- monoclinic ZrO2 [P21/c], N on O's site next to N on O's site, charge -1, spin 1/2, on the O site with 4 Zr at a mean 2.21 Å and the O site with 4 Zr at a mean 2.21 Å, about Ci symmetry, nucleus: Zr with 6 O at 2.07 to 2.27 Å and 1 N at 2.27 Å, 2.27 Å from the atom with the most spin, mean of 2 alike: DD-PBE0 on HSE06 geometries (remark: this charge is never the stable one) quadrupole coupling eQVzz/h of ⁹¹Zr -20.2 MHz, net spin on the atom (in its Voronoi cell) 0.009 electrons
- HfZrO4 [Pc], La on Zr's site next to Si on Hf's site, polar orthorhombic phase, Hf and Zr in alternate (001) planes, charge 0, spin 1/2, about C1 symmetry, nucleus: Zr with 7 O at 2.03 to 2.41 Å, 2.05 Å from the atom with the most spin: DD-PBE0 on HSE06 geometries (remark: a lower, rearranged state exists; the sign means little, as η is near 1) quadrupole coupling eQVzz/h of ⁹¹Zr -30.3 MHz